DFT results

optB88-vdW predicts that HfZrS4 (P2/m) has a theoretical widest band gap in the vicinity of the Fermi level of 0.946 eV and a theoretical HOMO-LUMO gap of 0.946 eV.

PBEsol predicts that the (111) face of NiTi$_2$ (Fm$\bar{3}$m, #225) (film 13.3 angstroms in thickness) has a work function Φ of 3.01 eV.